compound, space group, case, method, result
CuRh5Y6(010) surface, "Cmmm, orthorhombic", t_film = 21.5 Å, r²SCAN, N(E) within ~0.2 eV of EF 0.521 states/eV per atom
Cu2CeSi2, -, "thin (100)-oriented layer, t ≈ 8 Å, outermost Ce atoms replaced with Y", r²SCAN, work function Φ 4.3 eV
Sn4CoMn, -, "thin (100)-oriented layer, t ≈ 10 Å, outermost Sn atoms replaced with Al", GGA-PBEsol, calculated bandgap energy 0.0 eV
In3Pt2, "P-3m1, trigonal", "Ir-for-Pt substitution (Ir_Pt), 1 of 12 replaced", GGA-PBEsol, substitution energy E_sub 0.8 eV
Al4P3As, I-42m, "Ti substituting for Al, 1 in 16", GGA-PBEsol, total spin moment ms of the cell 1 μ_B; largest on-site spin moment 0.627 μ_B
Al3CuY3Ge2(10-10) surface, "P-62m, hexagonal", t_film = 6.0 Å, r²SCAN, N(E) within ~0.2 eV of EF 0.271 states/eV per atom
Rh4Ir5(001) surface, "I4/mmm, tetragonal", t_film = 7.6 Å, HSE, N(E) within ~0.2 eV of EF 1.254 states/eV per atom
Al2InNP2, "I-4m2, tetragonal", "neutral vacancy on the N sublattice (V_N), relative to the pure elements, supercell of 30 atoms", MACE-MPA-0 (machine-learned potential), defect formation energy 2.9 eV